Simulation summary

r²SCAN+rVV10 run on Tl5Te3 (I4/mcm, No. 140) finished: bulk modulus = 32 GPa
r²SCAN run on WPt (R-3m, No. 166) finished: bulk modulus = 309 GPa
r²SCAN run on Ag8AuSc7(SeO4)16 (C2/m, No. 12) finished: E_form = -1.20 eV/atom
r²SCAN run on Sc2GeC (P63/mmc) finished: elastic shear modulus = 78 GPa, E = 190 GPa